Computed values

DFT (r2SCAN) run on aluminum (Al) (Fm-3m), vacancy-mediated titanium diffusion, replacing aluminum, with an aluminum-site vacancy as its partner finished: magnetic moment of Ti (at the transition state) = 0 μB, relaxation volume (at the transition state) = -2.5 Å³, shortest Ti-Al distance (at the transition state) = 2.62 Å